First-principles data

Within DFT (PBEsol), CuInPI (space group I212121) (+3% biaxial strain in the (100) plane) is found to have a volume of 27 Å^3/atom.